optB88-vdW//rev-vdW-DF2 predicts that CH3N(CH3)CCH2 adsorbed on Al/Ni-terminated NiAl(110) (remark: the same calculation in rev-vdW-DF2 missed its lab check) has a ΔE_f (vs. CH4(g), NH3(g), H2(g)) of 3.80 eV.
harmonic transition-state theory on r2SCAN+rVV10//rev-vdW-DF2 predicts that HCHO* → HCO* + H* on Ir(211) (remark: the same calculation in rev-vdW-DF2 missed its lab check on barriers) has a log10(k_f/s⁻¹) at 200 °C of 12.9, a log10(k_f/s⁻¹) at 300 °C of 12.9, a log10(k_f/s⁻¹) at 400 °C of 12.9, a common logarithm of the rate constant of the back reaction in s⁻¹ per site, at 300 °C and unit coverages of 5.0 and a log10 of the reactive sticking coefficient at 300 °C of 0.0.
scalar-relativistic Hartree-Fock predicts that an isolated system of one neutral iron atom and one neutral tungsten atom (lowest electronic state found, relative to the separate atoms) (remark: not checked against measurements) has an interatomic potential at 0.3 Å of 10530.0 eV, an interatomic potential at 0.35 Å of 6978.3 eV, an interatomic potential at 0.4 Å of 4714.7 eV, an interatomic potential at 0.45 Å of 3277.9 eV, an interatomic potential at 0.5 Å of 2344.6 eV and an interatomic potential at 0.6 Å of 1264.8 eV.
r2SCAN+rVV10 predicts that the reaction Ti-O + NH3 → Ti-NH2 + H-O of one molecule with one Ti-O bond in glassy TiO2 (at one 1.82 Å bond picked as typical, with the attacked Ti bonded to 5 O, and the leaving O to 2 Ti at an angle of 146° to the bond, in the product) (remark: a learned potential made the glass; other bonds change too; the attacked bond doesn't fully break) has a Ti···O separation of the attacked centre and the leaving atom of 2.04 Å, an interatomic distance from the attacked Ti center to the N of the reacting molecule of 2.13 Å, a distance d(N–H) between the molecule's N and the H being transferred of 3.81 Å and a distance of the transferred hydrogen atom from the leaving oxygen atom of 0.98 Å.
DFT-PBEsol predicts that Co at the (10-13)[1-210] symmetric tilt grain boundary in hcp Ru (one solute atom per 0.67 nm²) (remark: the same calculation in r2SCAN missed its lab check) has an impurity segregation energy from substitutional solution in bulk ruthenium, energetically most favourable site (negative if bound) of -0.27 eV.
DFT (r2SCAN) gives a Ni interstitial defect in diamond cubic silicon (space group Fd-3m) (neutral) (remark: rough, as an atom is too loosely held to be harmonic) an on-site IFC of Ni (softest axis) of 1.1 eV/Å², an intermediate principal value of the onsite force-constant tensor Φ_ii of the nickel atom of 8.2 eV/Å² and an on-site IFC of Ni (stiffest axis) of 8.2 eV/Å².
ωB97M-V/C-PCM//B3LYP-D4 gives Si-C bond breaking by aqueous F⁻ etchant on SiC or SiCO (both represented by the Si(OH)3-CH2SiH3 cluster) (no further explicit waters, etchant at 1 mol/L, associative path) (remark: this method missed its lab check; the change with temperature is unreliable; B3LYP-D4 and ωB97M-V disagree, so the saddle may be misplaced; with so few waters the separated reactants lie too high, so the etchant seems too reactive) a log10 of the reaction rate per bond in 1/s from the Eyring equation at 80 °C with 1 M etchant of 0.4.
rev-vdW-DF2 gives the surface reaction AlCl* ⟶ Al* + Cl* on the Al/Sc-terminated Al3Sc(111) slab (remark: this method missed its lab check) an activation energy from the adsorbed reactant of 0.23 eV and an E_TS − E(gas-phase reactant) of -1.78 eV.
PBEsol on HSE06 geometries predicts that a Ga monovacancy neighboring N substituting for O in β-gallium(III) oxide (charge +3, spin 1/2, on the Ga site with 4 O at a mean 1.84 Å and the O site with 3 Ga at a mean 1.91 Å, about Cs symmetry, nucleus: Ga with 5 O at 1.89 to 2.03 Å, 3.27 Å from the atom with the most spin, mean of 2 alike) (remark: the isotropic part lacks core polarization) has a ⁶⁹Ga isotropic hyperfine coupling of 26.8 MHz and an axial hyperfine coupling constant b of ⁶⁹Ga (with A∥ = a + 2b) of 1.54 MHz.
DFT (LDA) gives 2L WSe2 (R-type, AbA BcB → AbA CaC sliding) (at -4% biaxial strain, sites lettered from the bottom, anions in capitals) (remark: not checked against measurements) an a (fixed at the monolayer value for the given strain) of 3.122 Å, a change in the potential step ΔV = V(vacuum above) − V(vacuum below) of 91.1 mV, a switchable vertical polarization in 2D (half the absolute difference in areal dipole density between the two states) of 0.403 pC/m, a sliding activation barrier E_a of 14.90 meV per unit cell, an interlayer slip barrier per unit interface area of 1.765 meV/Å² and a critical shear stress for interlayer sliding of 499 MPa.
ωB97M-V/SMD//B3LYP-D4 predicts that the first transition state in the aqueous cleavage of the Ge-Ge bond of Ge(GeH3)(SiH3)(OH)-GeH3 (a cluster model of SiGe) by OH⁻ (3 further explicit waters, etchant at 1 mol/L, associative path; at this point: Ge-O forms and H transfer) has a Wiberg bond order between the central Ge and the leaving Ge of 0.96, a central Ge atomic charge (IAO) of 0.42 e, an IAO charge on the leaving Ge of 0.26 e and a WBI of the forming Ge–O bond of 0.09.
hybrid DFT (HSE06) predicts that near-interface O vacancy in Si4O5N2/Si(001) (4.7 Å into the amorphous Si4O5N2 from interface 1, total charge 0, reaction: among the atoms of Si-Si + a free H atom, a step that forms Si-H) (remark: one path at one site in one model; not checked against measurements) has an energy of the final state relative to the neutral site alone and a free H atom of -3.06 eV.